Simulation summary

PBEsol on rescaled r²SCAN geometries predicts that a free-standing 0.69 nm thick (11-20) film of Os in P63/mmc (5 atomic layers, 300 K, current along [0001]) (remark: not checked against measurements) has a bulk-normalized conductivity (CRTA, same τ as bulk) of 0.436. PBE0-D3(BJ)//ωB97X-D3(BJ) gives the ligand-exchange channel of the gas-phase Sn(CH$_3$)$_4$ + SiH$_3$N(CH$_3$)$_2$ reaction leading to Sn(N(CH$_3$)$_2$)(CH$_3$)$_3$ + SiH$_3$CH$_3$ (remark: not checked against measurements) an enthalpy of reaction at 298 K of 29.5 kJ/mol. rev-vdW-DF2 predicts that the step in which adsorbed RuCl4 and adsorbed AlH2 react to give adsorbed AlH2Cl and adsorbed RuCl3 on Al/Ru-terminated RuAl(110) (remark: further bonds break past the saddle) has a Ru-Cl bond length in the transition state (breaking bond) of 2.58 Å, a Cl-Al bond length in the transition state (forming bond) of 2.45 Å, an imaginary frequency of the transition state (magnitude, rigid slab) of 73 cm^-1, a net Bader charge of the adsorbate at the transition state of -1.15 e and a ZPE correction to E$_a$,fwd of -0.04 eV. ωB97X-D3(BJ) predicts that gaseous CoCp(CO)(N2)⁻ (doublet, in loosely held pieces, anion of: carbonyl(cyclopentadienyl)(dinitrogen)cobalt) has a minimum Co-C distance of 1.687 Å and a minimum Co-N distance of 3.946 Å. r²SCAN with semicore states predicts that a Zn atom (bonded to 4 O at 1.91 to 2.06 Å) (the 2nd highest in coupling of 3 such) in amorphous oxide of Ga and Zn in the atomic ratio 1:2 (non-defective cell, melt-quench realization 4) (remark: such values missed their lab check; a learned potential made the glass) has a ⁶⁷Zn quadrupole coupling constant (C_Q) of -14.4 MHz. HSE06 predicts that Ta in an interstitial position in alpha-aluminum oxide in R-3c (net magnetization 1 μB (q = 0), 2 μB (q = -1), metastable geometry for q = 0) (remark: one charge is never the lowest (negative U); the spin is unsure; one vibration describes it poorly; from an extrapolated curve; such values missed their lab check) has a S$_{HR}$ in charge state -1, from the geometry of charge state 0 of 48. HSE06 ΔSCF on r²SCAN+rVV10 geometries gives a C atom (in C2H5; bonded to 3 H and C) of reacted ZnEt2 (split into C2H5Zn (on Ge) and C2H5 (on Si)) on clean p(2×2)-reconstructed Si$_{0.5}$Ge$_{0.5}$(100) surface with asymmetric dimers (areal coverage of 0.82 per square nanometer) (remark: its lab check passed, but had no case like this; one random arrangement of the alloy; other products may be lower) a C 1s binding energy (referenced to the vacuum level of the adsorbate-free surface, calibrated to one measured line) of 289.38 eV. HSE06 gives O_i near the SiO$_2$/Si-strained Si$_{0.75}$Ge$_{0.25}$(001) interface (1.0 Å into the Si0.75Ge0.25 from interface 2, bonded to 2 Si at charge 0, Fermi level at the VBM of Si0.75Ge0.25, against O2 molecules) (remark: one site in one model; not checked against measurements) a defect formation energy E$_f$ for q = 0 of -3.78 eV. rev-vdW-DF2 gives inward F diffusion at the RuSi(110) surface (CsCl structure, Ru/Si termination) (1.4 F/nm², most stable surface site → most stable subsurface site within the top 2.15 Å) (remark: not checked against measurements; the shallow and deep sites lie at nearly one depth; rough, as the saddle is mainly a motion of other atoms; the saddle leads to a state with a displaced host atom) a ZPE-corrected barrier minus uncorrected barrier of 0 eV and a pre-exponential factor k$_0$ of the rate coefficient at 300 °C of 1.4e+12 s⁻¹. rev-vdW-DF2 on r²SCAN+rVV10 geometries gives the reaction Ta-O + CH3OH → Ta-OCH3 + H-O of one molecule with one Ta-O bond in amorphous Ta2O5 (at one 1.97 Å bond picked for a low transition state and for a low product, with the attacked Ta bonded to 6 O, and the leaving O to 2 Ta at an angle of 171° to the bond) (remark: not checked against measurements; a learned potential made the glass; other bonds change too; the search is unsure in glasses with a metal) an energy of the unreacted molecule adjacent to the bond vs. the isolated molecule and guest-free glass of 0.01 eV. HSE06+D3(BJ)//r²SCAN+rVV10 predicts that a 2-atom Bi cluster on bare β-Si3N4(0001) (unreacted with the surface) (remark: the same calculation in r2SCAN+rVV10 missed its lab check; the surface is metastable, as it has a lower form) has an energy of the non-flat (heaped or upright) geometry referenced to the flat-lying geometry of 3.51 eV. r²SCAN predicts that rock salt Al0.75Sc0.25N with Hf on 2.08% of the cation sites and C on 2.08% of the anion sites (stress-free, one quasi-random Al35Sc12HfCN47 cell) (remark: not checked against measurements) has an a-axis length of 4.194 Å. RPBE//r²SCAN+rVV10 predicts that the reaction Sc* + 3 F* + Hdmae(g) → Sc vacancy + ScF2(dmae)(g) + HF(g) (dmae = 2-dimethylaminoethoxide) at a top Sc atom (originally bonded to 5 F) on ScF$_3$(100) at its fivefold site (periodic surface cell, 1.62 nm² in area) (remark: r2SCAN+rVV10 missed its lab check on which materials etch; includes a rearrangement of the surface; the vacancy's form may be peculiar to r2SCAN+rVV10) has a ΔE$_{overall}$ per atom removed of 4.50 eV. rev-vdW-DF2//r²SCAN+rVV10 predicts that the etch step *WO2Cl + *Cl → WO2Cl2(g) (the W is an adatom, and takes Cl from the terrace) on W(110) with 0.9 Cl/nm² on the terrace (periodic surface cell, 1.13 nm² in area) (remark: not checked against measurements; a higher saddle may lie on the way) has a ΔE‡ of 0.81 eV. HISS gives S on N's site next to a vacancy of N in wurtzite GaN in P63mc (net spin 1 μB at charge +1 and 0 μB at charge 0) (remark: such values missed their lab check) a vertical emission energy for radiative capture of an electron by the defect in charge state +1 of 0.28 eV, an E$_{abs}$ for electron photoemission to the conduction band from q = 0 (vertical) of 1.90 eV, a photon energy of vertical emission on hole capture at charge 0, if radiative of 2.16 eV and an E$_{abs}$ for hole photoemission to the valence band from q = +1 (vertical) of 3.77 eV. rev-vdW-DF2 predicts that HCOOH* decomposition into HCO* and OH* on the Ru(0001) surface carrying 1.9 chd per nm² (1.59 nm² cell, chd: 1,3-cyclohexadiene) has a C-O bond length in the transition state (breaking bond) of 1.93 Å, an imaginary frequency of the transition state (magnitude, rigid slab) of 271 cm^-1, a net Bader charge of the adsorbate at the transition state of -0.82 e and a ZPE correction to E$_a$,fwd of -0.04 eV. RPBE//rev-vdW-DF2 gives decomposition of adsorbed Pt(CH$_2$CHCH$_2$)$_2$ to adsorbed Pt(CH$_2$CHCH$_2$) and adsorbed CH$_2$CHCH$_2$ on the Pt(111) surface an E$_a$ from the adsorbed reactant of 0.51 eV and an apparent activation barrier, referenced to the gas-phase reactant of -0.70 eV. harmonic transition-state theory on RPBE//rev-vdW-DF2 predicts that the reaction SiCH3* → CH3* + Si* on Si-terminated IrSi(011) (axes b < a < c) precovered with 12.7 Si per nm² (slab area 1.57 × 10⁻¹⁴ cm² per cell) (remark: the surface itself rearranges) has a log10 k$_{fwd}$ (s⁻¹) at 200 °C of -4.4, a log10 k$_{fwd}$ (s⁻¹) at 300 °C of -1.4, a log10 k$_{fwd}$ (s⁻¹) at 400 °C of 0.8 and a 300 °C reverse rate constant per site at unit coverages, log10(k/s⁻¹) of -4.4. HSE06 predicts that ZrO$_2$ (polar orthorhombic, No. 29) doped with Sc on 3.12% of cation sites and H on 1.56% of anion sites (σ = 0, Zr$_{31}$ScO$_{63}$H SQS (one configuration), monodomain, direction 1 = longest axis, direction 3 = +P defined from the fluorite structure) (remark: not checked against measurements) has a piezoelectric stress coefficient e$_{33}$ of -1.31 C/m2, a piezoelectric stress coefficient e$_{31}$ of -1.91 C/m2, a piezoelectric stress coefficient e$_{32}$ of -1.73 C/m2, a piezoelectric stress coefficient e$_{15}$ of -0.32 C/m2 and a piezoelectric stress coefficient e$_{24}$ of 0.60 C/m2. HSE06 gives a W substitutional on Hf neighboring a C substitutional on O in ordered Hf$_{0.5}$Zr$_{0.5}$O$_2$ in Pc (polar orthorhombic phase, Hf and Zr in alternate (001) planes, charge +1, spin 1/2, on the O site with 2 Hf and 1 Zr at a mean 2.11 Å, about C1 symmetry, nucleus: O with 1 W at 2.01 Å and 2 Zr at 2.10 to 2.22 Å, 2.78 Å from the atom with the most spin) (remark: this charge is never the stable one) an isotropic part of the ¹⁷O hyperfine tensor of -6.81 MHz, a uniaxial hyperfine constant b of the oxygen-17 nucleus (A∥ = a + 2b) of -5.90 MHz, a quadrupolar coupling constant χ of oxygen-17 of -3.61 MHz, a η$_{EFG}$ of 0.63, a ∫(ρ↑ − ρ↓) dV over the atom's Voronoi cell of 0.035 electrons and a PAW-sphere s spin population of the atom of 0.001 electrons. HSE06 ΔSCF predicts that a Ga atom (bonded to 3 O at 1.84 to 1.97 Å; 1.5 Å from the defect's centre; 3.8 Å into the amorphous InGaZn4O7 from the interface) at an O vacancy (charge 0; 2.7 Å into the amorphous InGaZn4O7 from the interface) in a stack of HfO$_2$ on InGaZn$_4$O$_7$ (both amorphous) (remark: atoms' shifts narrowly missed their lab check; one small model of the interface) has a core-level shift (CLS) of Ga 2p from its mean binding energy inside the pristine (defect-free) amorphous InGaZn$_4$O$_7$ of -0.44 eV. HSE06 gives Bi on Si's site next to a vacancy of Si in diamond cubic Si in Fd-3m (in its lowest form at each charge) (remark: the spin is unsure) a Fermi level above E$_V$ at which the stable charge state changes between 0 and -1, for a hydrostatic volume change of -1.5% of 0.717 eV, a Fermi level above E$_V$ at which the stable charge state changes between 0 and -1, for a hydrostatic volume change of +1.5% of 0.787 eV, a defect level (0/-1) above E$_v$ with +2% biaxial strain in the (001) plane, in the energetically preferred orientation of 0.659 eV, a CTL (0/-1) from the valence band edge at -1% strain, [110] uniaxial loading, most favourable orientation of 0.668 eV and a CTL (0/-1) from the valence band edge at +1% strain, [110] uniaxial loading, most favourable orientation of 0.743 eV. HSE06 predicts that a Sb substitutional on In in tetragonal ordered In$_{0.5}$Al$_{0.5}$P in P-4m2 has a shortest Sb–P separation, defect charge +2 of 2.50 Å, an antimony displacement from the lattice site in the +2 charge state of 0.02 Å, a shortest Sb–P separation, defect charge +1 of 2.59 Å, an antimony displacement from the lattice site in the +1 charge state of 0.01 Å, a shortest Sb–P separation, defect charge 0 of 2.65 Å and an antimony displacement from the lattice site in the 0 charge state of 0.03 Å. ωB97M-V//ωB97X-D3(BJ) predicts that the product complex of the gas-phase abstraction Ti(N(CH3)2)2Cl2 + O → Ti(CH3NCH2)(N(CH3)2)Cl2 + OH (triplet spin state) (remark: not checked against measurements) has an enthalpy relative to the separated reactants at 298 K of -379.9 kJ/mol. RPBE on r²SCAN geometries gives vacancy-mediated migration of Pt in trigonal Ta$_2$C (tantalum hemicarbide) in P-3m1 (substitutional on the Ta site, paired with V_Ta) (remark: not checked against measurements; the host rearranges differently round the pair and the lone vacancy) a binding energy of the solute–vacancy pair (positive values mean binding) of 1.01 eV. HSE06 gives an O vacancy neighboring a F substitutional on O in α-quartz silicon dioxide in P3$_2$21 (net magnetization 1 μB (q = 0), 0 μB (q = -1), metastable geometry for q = -1) (remark: such barriers missed their lab check, and real ones can be far lower) an electron capture barrier E$_b$ (classical, CCD, initial charge state q = 0) of 0.01 eV and an electron capture barrier from Marcus theory (initial charge state 0) of 0.01 eV. r²SCAN predicts that a suspended (100)-oriented film, 0.68 nm in thickness, of cubic HfN (hafnium mononitride) in Fm-3m (number of atomic layers N = 3) (remark: this method missed its lab check on elements' work functions) has an electron work function of 2.09 eV. HSE06 ΔSCF on r²SCAN geometries predicts that an O atom (neighbours Zn at 1.92 Å (which has 3 O), Zn at 1.96 Å (4 O), Zn at 2.03 Å (3 O), In at 2.35 Å (5 O); 2.66 Å from the defect) at an O vacancy (charge 0; the missing O was bonded to 1 Ga and 3 Zn; nearest metals Zn at 1.4 Å, Ga at 1.6 Å, Zn at 2.4 Å, Zn at 2.6 Å and Zn at 3.3 Å) in a-InGaZnO (In:Ga:Zn = 1:3:6) (remark: not checked against measurements; a learned potential made the glass; includes a lasting rearrangement of the glass) has a XPS chemical shift ΔE$_b$ of the O 1s level relative to its mean in the defect-free film of -0.25 eV. HSE06 predicts that a Sn substitutional on Mg in orthorhombic ordered Mg$_{0.5}$Zn$_{0.5}$O in Pmc2$_1$ (alloy with an ordered atomic arrangement) (remark: a charge may not be stable) has a ZPL energy for hole capture by the +1 charge state of 2.88 eV, a relaxation energy E$_{rel}$ (hole capture, initial charge +1) of 0.90 eV, an average vibrational quantum for hole capture by a center of charge +1 of 70 meV, a lower bound on the electron–phonon coupling strength (Huang–Rhys S) for hole capture at defect charge +1 of 12.9, a classical activation barrier to radiationless hole capture at a centre of charge +1 of 1.08 eV and a PL band maximum ħω_max for radiative capture of a VBM hole in charge state +1 of 1.98 eV. PBEsol predicts that the band of the Mo-O stretch of O bonded to Ga and Mo (the lower in wavenumber of 2 such; one mode per cell) at the reacting site after the step O-MoO2Cl* + H2O → O-MoO2(OH)* + HCl (earlier: MoO2Cl2 binds at O-H and loses Cl as HCl) on amorphous InGaZnO$_4$ with a surface OH density of 6.9 nm⁻² (computational cell 1.2 nm² in area) (remark: one small patch, and a learned potential made the glass; the product may have lower forms) has a mean internuclear distance r of the bonds taking part in the stretch of 1.829 Å. HSE06-D3(BJ)//r²SCAN+rVV10 with a CCSD(T) cluster correction predicts that the etch step (*C)3Si• + CH3F(g) → (*C)3SiF + CH3(g) (the dangling bond taking F from CH3F) on 4H-SiC(0001), with one H on each top Si atom (0.98 nm² cell) (remark: not checked against measurements; on the hexagonally stacked one of this polytype's two terraces) has a reactant adsorption energy (negative if bound) of -0.12 eV, an overall reaction energy (isolated reactants to isolated products) of -1.92 eV, an energy of reaction from infinitely separated reactants to surface-bound products prior to desorption of -2.04 eV and an E$_{des}$ of the gaseous product of 0.12 eV. r²SCAN gives an Al vacancy neighboring N in an interstitial position in trigonal Al$_3$Cu$_2$ in P-3m1 (vacancy at the 1a Wyckoff position of Al) (remark: only metastable, as the same atoms are lower as a pair) a relaxation volume in a 180-site supercell of 5.8 Å³, a nearest defect atom–Al distance of 1.81 Å, a d(N–vac) of 2.44 Å and a Bader net charge of the nitrogen atom forming the defect of -2.29 e.